DFT results

Q: What does r2SCANh give for Al2GaInN4 (I-4) (remark: doubtful: it includes the strain energy of another functional's geometry)?
A: The mixing enthalpy with respect to I-42m In3GaN4 and I-42m Al3GaN4 is 21.9 meV atom⁻¹.